DFT results

| crystal | space group | case | theory | computed band gap [eV] | lab value |
|---|---|---|---|---|---|
| VGeSb | - | (100) film, about 7 Å thick (on the ordered crystal's own axes), with Ta for the outermost V | HSE06 | 0.00 | - |
| Bi2GaZr3Hf3 | P-62m | - | HSE12s | 0.00 | - |
| L12 Pt3In | Pm-3m | (111) surface, 4.6 Å film | r2SCAN | 0.00 | bulk Pt3In (Cu3Au type, Pm-3m): band gap 0 eV (a metal, no gap) |
| AlMoTi2 | - | (110) slab, approx. thickness 14 Å, Nb instead of the outermost Ti | mBEEF | 0.00 | - |
| Sc5PSe4 | I4/m | (100) surface, 17.0 Å film | HSE06 | 0.00 | - |
| CaNi4Sb2 | I4/mcm | (100) surface, 7.6 Å film | PBEsol | 0.00 | - |
| In8TeS2Se5 | Pm | 2D slab, 2-layer-thick film | HISS | 2.15 | - |
| RhCsSe2 | P-3m1 | (11-20) surface plane, 9.7 Å thin film | HISS | 1.31 | - |
| SbSeCl | R-3m | - | HSE12+SOC | 1.49 | - |
| ZnMgS2 | Pnma | - | r2SCAN | 3.22 | - |
| Ru6WTi4Ta | Imm2 | - | r2SCAN | 0.00 | - |
| AlCu | P21/m | - | HSE12 | 0.00 | AlCu (C2/m): band gap 0 eV (metallic, no gap) |
| Ti3HfP2 | I4mm | (100) surface plane, 7.2 Å thin film | r2SCAN | 0.00 | - |
| In2CuPSe2 | I-4m2 | - | HSE12 | 1.11 | - |
| Hf6C3N2O | C2/m | (100) surface plane, 20.5 Å thin film | HSE06 | 0.00 | - |
| Sn2Hg3CdSi2P8 | C2 | - | PBEsol | 0.00 | - |
| NbSn2S6 | P-31m | - | PBEsol+DMFT | 0.00 | - |
| BaSrRu2O6 | Imm2 | - | HSE06 | 0.00 | - |
| NbCoAs | Pnma | - | PBEsol | 0.00 | - |
| Al2In3N2P3 | Imm2 | (100) surface plane, 7.5 Å thin film | HSE12s | 1.32 | - |
| CrMo3Nb4 | P4/mmm | (110) surface plane, 4.5 Å thin film | HSE06 | 0.00 | - |
| Al4CoRu3 | I4/mmm | (100) surface plane, 8.3 Å thin film | HSE06 | 0.00 | - |
| Sn2RhLa | Cmcm | (100) surface plane, 4.5 Å thin film | HSE06 | 0.00 | - |
| In2IrBa | Cmcm | (001) surface plane, 8.1 Å thin film | HSE03+SOC | 0.00 | - |